{"formula": "elemental silicon", "case": "substitutional gallium dopant, q = -1, n_def = 1 × 10²⁰ cm⁻³, no scattering by free carriers", "xc": "HSE06 (partly with r2SCAN force constants) + T-matrix and Boltzmann transport", "remark": "the same calculation in r2SCAN missed its lab check on dopants that give free carriers", "mean phonon-defect scattering rate τ⁻¹ at a frequency of 1 THz [ns⁻¹]": 0.076, "mean phonon-defect scattering rate τ⁻¹ at a frequency of 1.5 THz [ns⁻¹]": 0.50, "mean phonon-defect scattering rate τ⁻¹ at a frequency of 2 THz [ns⁻¹]": 2.5, "mean phonon-defect scattering rate τ⁻¹ at a frequency of 3 THz [ns⁻¹]": 140, "mean phonon-defect scattering rate τ⁻¹ at a frequency of 4 THz [ns⁻¹]": 99, "mean phonon-defect scattering rate τ⁻¹ at a frequency of 6 THz [ns⁻¹]": 66}
{"formula": "α-Al2O3", "sg": "R-3c", "case": "interstitial Si, charge +4, no free-carrier scattering, 1e20 defects/cm³, averaged over directions", "xc": "HSE06 (partly with r2SCAN force constants) + T-matrix and Boltzmann transport", "remark": "the same calculation in r2SCAN missed its lab check on dopants that give free carriers; the defect's scattering is probably a little low", "κL at 200 K [W m-1 K-1]": 43.8, "κL at 400 K [W m-1 K-1]": 20.1, "κL at 600 K [W m-1 K-1]": 13.9}
{"formula": "Si-O scission by OH⁻(aq) in Si(OH)3-OHf(OH)3 (Hf silicate cluster)", "case": "3 extra explicit H2O, [etchant] = 1 M, associative pathway", "xc": "LC-ωPBE-D3(BJ)/SMD//B3LYP-D4", "remark": "this method missed its lab check; the metal has fewer neighbors than in many solids, so may react far more easily than its film; the metal may hold too few waters; forms with a further bridge, which can be much lower, were left out", "free energy of activation ΔG_act (25 °C, max. rise from reactants or any prior minimum) [kJ mol⁻¹]": 80.9, "base-10 logarithm of the per-bond Eyring rate in s⁻¹ at 25 °C and an etchant concentration of 1 mol L⁻¹": -1.4}
{"formula": "CsCl-type RuAl Σ5(310)[001] STGB decorated with B interstitials", "case": "areal solute density 1.18 atoms/nm²", "xc": "DFT-PBEsol", "remark": "not checked against measurements", "segregation energy relative to the equivalent site in bulk RuAl (negative if bound), most stable site [eV]": -1.39}